Simulation summary

## tetragonal rutile SnO2, Zn–Nb complex (Zn_{Sn}–Nb_{Sn}), charge -1, atom: Zn with 6 O at 2.04 to 2.32 Å, part of the defect
r²SCAN results
Zn Bader charge q (ground state): 1.42 e